DFT results

| Compound | Space group | System | Theory | Remark | Result | observed |
|---|---|---|---|---|---|---|
| Fe2Si3 (iron silicide) | Pbcn | nonmagnetic calculation | r2SCAN meta-GGA | - | ρ 5.58 g/cm^3; E_coh 4.87 eV per atom | - |
| Y2NbC2 | P-3m1 | (01-12) surface | r²SCAN+rVV10 | - | E_vac − EF 2.90 eV | - |
| BaTaNbO6 | P63 | - | r²SCANh | - | high-frequency dielectric constant ε∞ 3.68; min. optical phonon freq. (Γ point) 47 1/cm; highest Γ-point phonon frequency including LO–TO splitting 795 1/cm | - |
| Ba4Tc6O19 (barium technetium oxide) | I23 | (211) face | r2SCAN meta-GGA | - | surface energy per unit area 0.71 J/m² | - |
| Rb3Cu5Se5 (rubidium copper selenide) | Cmcm | - | r²SCAN+rVV10 | - | V/N 29.3 Å^3/atom | - |
| IOF5 | I4 | - | HSE06+D3 | - | calculated Eg (direct) 4.74 eV; ρ 3.32 g/cm^3; E_compound − E_competing phases 180 meV/atom | - |
| Gd2RuN3 (gadolinium ruthenium nitride) | Immm | gap: HSE06, wavelength: 193, period: 100, width: 30, height: 150 | an index that was given by hand | with an index that was given by hand | extinction ratio of the wire grid at 193 nm 42.0 dB; transmission of the wire grid at 193 nm 27 %; Re(ñ) of the film at 193 nm 2.25; extinction coefficient k of the film at 193 nm 1.26 | - |
| Rb2LiGaF6 (rubidium lithium gallium fluoride) | Fm-3m | - | r2SCAN meta-GGA | - | net magnetic moment μ 0.00 μB per atom | - |
| SrAs (strontium arsenide) | P-62m | - | r²SCAN+rVV10 | - | κL along the highest-κ direction at room temperature (r2SCAN, BTE) 4.53 W m⁻¹ K⁻¹; phonon thermal conductivity at 50 nm grain size normalized to the bulk value (r2SCAN with dispersion, 300 K) 61 % | - |
| InTaN2 (indium tantalum nitride) | I-42d | - | r²SCAN+rVV10 | - | E_f -0.57 eV per atom | - |
| AlZr6N4 | Cmcm | - | r²SCAN, from the optical spectrum | - | plasma frequency ωp of the free electrons 3.04 eV | - |
| ordered In0.75Al0.25N | Cm | - | DD-RSH-CAM with spin-orbit coupling | - | calculated VBM–CBM gap 1.56 eV | - |
| PaAu2Sn intermetallic | P6_3/mmc | - | r2SCAN meta-GGA | - | ρ 13.74 g/cm^3; E_compound − E_competing phases -11 meV/atom; E_coh 4.57 eV per atom; density of states at the Fermi level 0.13 per eV per atom | - |
| KLiBa2Ir2O9 | P63/mmc | - | HSE06 hybrid DFT | - | E_f -1.56 eV per atom | - |
| anatase (titanium(IV) oxide) | - | (100) face | r2SCAN meta-GGA | - | surface energy per unit area 0.77 J/m² | TiO2 (anatase, I41/amd): mean surface energy = 0.7 J/m² |
| Cs6Cd6Te11 | Pmc21 | gap: HSE06, wavelength: 589, thickness: 500 | r²SCAN+rVV10 with independent particles and HSE06's gap | - | polarization anisotropy of the absorption onset 1.04 eV; absorption coefficient at 589 nm 4.06 per μm; theoretical maximum solar cell efficiency for a film 500 nm thick 19.3 %; ion-clamped dielectric constant within the independent-particle approximation (IPA) 5.94 | - |
| FeB2 | Pmmn | - | r2SCAN meta-GGA | - | net magnetic moment μ 0.00 μB per atom | - |
| CuZnAuSiTe4 | I-4 | - | r2SCAN meta-GGA | - | V/N 27.8 Å^3/atom | - |
| ordered In0.5Al0.5Sb | I-42d | - | r2SCAN meta-GGA | - | V/N 32.1 Å^3/atom | - |
| Fe7O8 | R3m | - | r2SCAN meta-GGA | the magnetic order is undecided | net magnetic moment μ 0.00 μB per atom | - |
| MnFeNi6 intermetallic | P4/mmm | - | phonons alone in PBEsol, with the spins held in order, at 300 K | - | ρph(300 K) 3.04 μΩ-cm; electron mean free path due to electron-phonon scattering at room temperature 45.0 nm | - |
| Ac5Pb3Ge | P63/mcm | - | r2SCAN meta-GGA | - | B0 39 GPa | - |
| Ta6InSn | Pm-3 | - | r2SCAN meta-GGA | - | ρ 14.73 g/cm^3; E_compound − E_competing phases 71 meV/atom; E_coh 6.68 eV per atom; density of states at the Fermi level 1.54 per eV per atom | - |
| Sn3AsTe2 | P-3m1 | - | r²SCAN+rVV10 | - | V/N 28.4 Å^3/atom | - |